DFT-r2SCAN gives V2GaN [No. 194] a density of 6.61 g/cm³, a cohesive energy of 5.11 eV/atom and a states at Fermi level of 0.678 per eV per atom.
r2SCAN+rVV10 gives CsRb2Pd4Sn2 [No. 42] a density of 4.81 g/cm³, an energy above competing phases of 57 meV/atom, a cohesive energy of 3.34 eV/atom and a states at Fermi level of 0.55 per eV per atom.
DFT-r2SCAN gives LuScAl2O6 [Pmc21] a density of 6.39 g/cm³, an energy above competing phases of 31 meV/atom and a cohesive energy of 6.84 eV/atom.
r2SCAN+rVV10 gives Cs5Th10Ga24 [No. 25] a density of 6.76 g/cm³, an energy above competing phases of 36 meV/atom, a cohesive energy of 4.18 eV/atom and a states at Fermi level of 0.27 per eV per atom.
r2SCAN+rVV10 gives low-temperature GeS2 [No. 43] a density of 2.99 g/cm³, an energy above competing phases of 6 meV/atom and a cohesive energy of 3.80 eV/atom. Experimentally, GeS2 (Fdd2) has a density of 2.94 g/cm³ (orthorhombic, 287 K). Experimentally, GeS2 (phase not stated) has a cohesive energy of 3.63 eV per atom (heats of formation).
r2SCAN+rVV10 gives scheelite-type BaWO4 a density of 6.45 g/cm³, an energy above competing phases of -67 meV/atom and a cohesive energy of 6.57 eV/atom. In the lab, it shows a density of 6.4 g/cm³ (tetragonal).
OFR2 gives Mo9Zn7Al20 [No. 69] a density of 5.91 g/cm³ and a states at Fermi level of 0.19 per eV per atom.
DFT-r2SCAN predicts that SrNi2B2C [No. 139] has a density of 5.72 g/cm³, an energy above competing phases of 82 meV/atom, a cohesive energy of 5.46 eV/atom and a states at Fermi level of 0.32 per eV per atom.
DFT-r2SCAN gives Dy15AsO24 [No. 1] a density of 8.05 g/cm³ and an energy above competing phases of 45 meV/atom.
DFT-r2SCAN predicts that Co3Ga [No. 194] has a density of 8.99 g/cm³, an energy above competing phases of 82 meV/atom, a cohesive energy of 4.27 eV/atom and a states at Fermi level of 1.18 per eV per atom.
r2SCAN+rVV10 predicts that Sr2PtO3 [Pmm2] has a density of 7.60 g/cm³, an energy above competing phases of 83 meV/atom and a cohesive energy of 5.35 eV/atom.
DFT-HSE06 gives cubic Tm2O3 a density of 9.14 g/cm³ and an energy above competing phases of -658 meV/atom. In the lab, it shows a density of 8.77 g/cm³ (cubic).
DFT-r2SCAN gives Ba21OSe6S8F12 [No. 162] a density of 4.71 g/cm³, an energy above competing phases of 31 meV/atom and a cohesive energy of 5.04 eV/atom.
r2SCAN+U gives BaMn6O12 [No. 12] a density of 5.17 g/cm³ and an energy above competing phases of -4 meV/atom.
DFT-r2SCAN gives Ca2TiO4 [No. 32] a density of 3.66 g/cm³ and a cohesive energy of 6.25 eV/atom.
DFT-r2SCAN gives Zr24SbO47 [No. 1] a density of 5.89 g/cm³ and a cohesive energy of 7.37 eV/atom.
DFT-PBEsol predicts that CaSc2O3F [Cmcm] has a density of 3.92 g/cm³, an energy above competing phases of 78 meV/atom and a states at Fermi level of 0.32 per eV per atom.
DFT-r2SCAN predicts that KCu3Zr2O6 [No. 193] has a density of 4.71 g/cm³, an energy above competing phases of 68 meV/atom and a cohesive energy of 5.62 eV/atom.
r2SCAN+rVV10 gives Na8Ag3Cd [No. 89] a density of 3.18 g/cm³, an energy above competing phases of 43 meV/atom, a cohesive energy of 1.65 eV/atom and a states at Fermi level of 0.34 per eV per atom.
r2SCAN+rVV10 predicts that Cs2HfCl6 [Fm-3m] has a density of 4.00 g/cm³, an energy above competing phases of -76 meV/atom and a cohesive energy of 4.19 eV/atom. When it is measured, the density is 3.9 g/cm³ (single crystal).
HSEsol gives Ag5ZnBeAl5Te12 [No. 5] a density of 5.46 g/cm³.
DFT-r2SCAN predicts that LiPd2GaSe4 [No. 129] has a density of 5.61 g/cm³, an energy above competing phases of 101 meV/atom and a cohesive energy of 3.46 eV/atom.
DFT-r2SCAN gives Ni3Nb7O20 [No. 2] a density of 5.67 g/cm³, an energy above competing phases of 20 meV/atom and a cohesive energy of 6.43 eV/atom.
DFT-r2SCAN gives Rb2Ti4O9 [No. 176] a density of 3.52 g/cm³ and a cohesive energy of 6.11 eV/atom.
r2SCAN+rVV10 predicts that In2AlSb3 [No. 36] has a density of 5.27 g/cm³, an energy above competing phases of 7 meV/atom and a cohesive energy of 3.11 eV/atom.
DFT-r2SCAN predicts that KNa2Cu3P2 [No. 166] has a density of 3.60 g/cm³, an energy above competing phases of -28 meV/atom and a cohesive energy of 3.12 eV/atom.
r2SCAN+rVV10 predicts that Ti2PTe2 [P-3m1] has a density of 5.70 g/cm³, an energy above competing phases of -11 meV/atom, a cohesive energy of 4.72 eV/atom and a states at Fermi level of 0.39 per eV per atom.
DFT-r2SCAN predicts that TiIrO4 [No. 65] has a density of 7.94 g/cm³, an energy above competing phases of 72 meV/atom, a cohesive energy of 5.93 eV/atom and a states at Fermi level of 0.38 per eV per atom.
DFT-r2SCAN predicts that LiTcO4 [P-1] has a density of 3.30 g/cm³, an energy above competing phases of -169 meV/atom and a cohesive energy of 4.99 eV/atom.
DFT-r2SCAN predicts that Tl2Zn3S4 [No. 21] has a density of 5.93 g/cm³ and a cohesive energy of 2.95 eV/atom.
DFT-r2SCAN gives TaRu2 [No. 164] a density of 14.08 g/cm³, an energy above competing phases of 475 meV/atom, a cohesive energy of 6.73 eV/atom and a states at Fermi level of 1.03 per eV per atom.
DFT-PBEsol predicts that CuAg17Zn12Al6 [No. 6] has a density of 8.59 g/cm³, an energy above competing phases of 18 meV/atom and a states at Fermi level of 0.24 per eV per atom.